| Crystal | Space group | Case | Theory | Remark | Result |
|---|---|---|---|---|---|
| β-silicon nitride | P63/m | point defect Pb_Si, neutral point defects, number density 1·10²⁰ cm⁻³ | PBEsol (partly with r2SCAN force constants) + T-matrix and Boltzmann transport | the same calculation in r2SCAN missed its lab check; this method makes the pure crystal's conductivity far too high | mean phonon-defect scattering rate from the force-constant change alone (2 THz) 1.3 ns⁻¹; mean phonon-defect scattering rate from the force-constant change alone (3 THz) 14 ns⁻¹; mean phonon-defect scattering rate from the force-constant change alone (4 THz) 31 ns⁻¹; mean phonon-defect scattering rate from the force-constant change alone (6 THz) 200 ns⁻¹; mean phonon-defect scattering rate from the force-constant change alone (8 THz) 160 ns⁻¹; mean phonon-defect scattering rate from the force-constant change alone (12 THz) 100 ns⁻¹ |
| c-boron nitride | - | point defect Mo_i, neutral point defects, number density 1·10²⁰ cm⁻³ | PBEsol (partly with r2SCAN force constants) + T-matrix and Boltzmann transport | the same calculation in r2SCAN missed its lab check; from a small supercell, whose images affect the defect strongly | mean phonon-defect scattering rate from the force-constant change alone (3 THz) 7.7 ns⁻¹; mean phonon-defect scattering rate from the force-constant change alone (4 THz) 44 ns⁻¹; mean phonon-defect scattering rate from the force-constant change alone (6 THz) 420 ns⁻¹; mean phonon-defect scattering rate from the force-constant change alone (8 THz) 300 ns⁻¹; mean phonon-defect scattering rate from the force-constant change alone (12 THz) 280 ns⁻¹; mean phonon-defect scattering rate from the force-constant change alone (16 THz) 270 ns⁻¹ |
| wurtzite ZnO | P63mc | V on Zn's site, charge +1, 2 unpaired electrons, no free-carrier scattering, 1e20 defects/cm³ | r2SCAN + T-matrix and Boltzmann transport | this method missed its lab check on dopants that give free carriers; the defect's scattering is probably a little low; leaves out scattering by the defect's spin or reorientation; the longest shear waves are probably too slow | mean phonon-defect scattering rate from the force-constant change alone (0.5 THz) 0.015 ns⁻¹; mean phonon-defect scattering rate from the force-constant change alone (1 THz) 0.16 ns⁻¹ |
| zinc(II) selenide (ZnSe) | - | point defect P_Zn, [defect] = 1×10²⁰ cm⁻³, q = +1, ignoring scattering from mobile carriers | r2SCAN + T-matrix and Boltzmann transport | this method missed its lab check on dopants that give free carriers; the defect's scattering is probably a little low | mean phonon-defect scattering rate from the force-constant change alone (0.5 THz) 2.4 ns⁻¹; mean phonon-defect scattering rate from the force-constant change alone (1 THz) 240 ns⁻¹; mean phonon-defect scattering rate from the force-constant change alone (1.5 THz) 110 ns⁻¹; mean phonon-defect scattering rate from the force-constant change alone (2 THz) 52 ns⁻¹; mean phonon-defect scattering rate from the force-constant change alone (3 THz) 33 ns⁻¹ |
| alpha-aluminum oxide | R-3c | point defect Fe_i, charge state +3, 1 unpaired electron, free-carrier scattering neglected, defect concentration 1 × 10²⁰ cm⁻³ | HSE06 (partly with r2SCAN force constants) + T-matrix and Boltzmann transport | the same calculation in r2SCAN missed its lab check on dopants that give free carriers; the defect's scattering is probably a little low; leaves out scattering by the defect's spin or reorientation | mean phonon-defect scattering rate from the force-constant change alone (2 THz) 2.7 ns⁻¹; mean phonon-defect scattering rate from the force-constant change alone (3 THz) 14 ns⁻¹; mean phonon-defect scattering rate from the force-constant change alone (4 THz) 45 ns⁻¹; mean phonon-defect scattering rate from the force-constant change alone (6 THz) 230 ns⁻¹; mean phonon-defect scattering rate from the force-constant change alone (8 THz) 230 ns⁻¹; mean phonon-defect scattering rate from the force-constant change alone (12 THz) 240 ns⁻¹ |
| corundum-type gallium(III) oxide | - | point defect Cu_i, [defect] = 1×10²⁰ cm⁻³, q = +1, ignoring scattering from mobile carriers | HSE06 (partly with r2SCAN force constants) + T-matrix and Boltzmann transport | the same calculation in r2SCAN missed its lab check on dopants that give free carriers; the defect's scattering is probably a little low; rough, as an atom is too loosely held to be harmonic | mean phonon-defect scattering rate from the force-constant change alone (1.5 THz) 3.6 ns⁻¹; mean phonon-defect scattering rate from the force-constant change alone (2 THz) 13 ns⁻¹; mean phonon-defect scattering rate from the force-constant change alone (3 THz) 170 ns⁻¹; mean phonon-defect scattering rate from the force-constant change alone (4 THz) 110 ns⁻¹; mean phonon-defect scattering rate from the force-constant change alone (6 THz) 110 ns⁻¹; mean phonon-defect scattering rate from the force-constant change alone (8 THz) 170 ns⁻¹ |
| zinc-blende AlP | F-43m | interstitial Zn, charge +2, no free-carrier scattering, 1e20 defects/cm³ | HSE06 (partly with r2SCAN force constants) + T-matrix and Boltzmann transport | the same calculation in r2SCAN missed its lab check on dopants that give free carriers; the defect's scattering is probably a little low | mean phonon-defect scattering rate from the force-constant change alone (1 THz) 0.014 ns⁻¹; mean phonon-defect scattering rate from the force-constant change alone (1.5 THz) 0.10 ns⁻¹; mean phonon-defect scattering rate from the force-constant change alone (2 THz) 0.52 ns⁻¹; mean phonon-defect scattering rate from the force-constant change alone (3 THz) 11 ns⁻¹; mean phonon-defect scattering rate from the force-constant change alone (4 THz) 61 ns⁻¹; mean phonon-defect scattering rate from the force-constant change alone (6 THz) 96 ns⁻¹ |
| bixbyite indium(III) oxide | Ia-3 | point defect C_i, [defect] = 1×10²⁰ cm⁻³, q = +4, ignoring scattering from mobile carriers | r2SCAN + T-matrix and Boltzmann transport | this method missed its lab check on dopants that give free carriers; the defect's scattering is probably a little low | mean phonon-defect scattering rate from the force-constant change alone (0.5 THz) 0.32 ns⁻¹; mean phonon-defect scattering rate from the force-constant change alone (1 THz) 5.9 ns⁻¹; mean phonon-defect scattering rate from the force-constant change alone (1.5 THz) 39 ns⁻¹; mean phonon-defect scattering rate from the force-constant change alone (2 THz) 130 ns⁻¹; mean phonon-defect scattering rate from the force-constant change alone (3 THz) 170 ns⁻¹; mean phonon-defect scattering rate from the force-constant change alone (4 THz) 150 ns⁻¹ |
| 4H-silicon carbide | - | point defect Ta_C, polytype 4H, site C(k), defect charge +2, unpaired electrons: 1, Ta off-site after relaxation, defect density 1e20 cm^-3, scattering by free carriers excluded | PBEsol (partly with r2SCAN force constants) + T-matrix and Boltzmann transport | the same calculation in r2SCAN missed its lab check on dopants that give free carriers; the defect's scattering is probably a little low; leaves out scattering by the defect's spin or reorientation; from a small supercell, whose images affect the defect strongly | mean phonon-defect scattering rate from the force-constant change alone (2 THz) 0.69 ns⁻¹; mean phonon-defect scattering rate from the force-constant change alone (3 THz) 4.1 ns⁻¹; mean phonon-defect scattering rate from the force-constant change alone (4 THz) 20 ns⁻¹; mean phonon-defect scattering rate from the force-constant change alone (6 THz) 190 ns⁻¹; mean phonon-defect scattering rate from the force-constant change alone (8 THz) 190 ns⁻¹; mean phonon-defect scattering rate from the force-constant change alone (12 THz) 220 ns⁻¹ |
| rhombohedral indium gallium zinc oxide (ZnInGaO4) | R3m | point defect Ba_In, ordered host, 1×10²⁰ defects per cm³ in charge state -1, excluding free-carrier scattering | r2SCAN + T-matrix and Boltzmann transport | this method missed its lab check on dopants that give free carriers; the defect's scattering is probably a little low; the real, disordered material conducts heat much less well | mean phonon-defect scattering rate from the force-constant change alone (0.5 THz) 0.017 ns⁻¹; mean phonon-defect scattering rate from the force-constant change alone (1 THz) 0.30 ns⁻¹; mean phonon-defect scattering rate from the force-constant change alone (1.5 THz) 39 ns⁻¹; mean phonon-defect scattering rate from the force-constant change alone (2 THz) 5.9 ns⁻¹; mean phonon-defect scattering rate from the force-constant change alone (3 THz) 43 ns⁻¹; mean phonon-defect scattering rate from the force-constant change alone (4 THz) 53 ns⁻¹ |